First-principles data

r²SCAN+U+rVV10 predicts that CoMoF7 (space group P21) has an atomic volume of 12 Å³/atom. r²SCAN+rVV10 predicts that trigonal Sn3CrP4 (space group P3) has an atomic volume of 22 Å³/atom.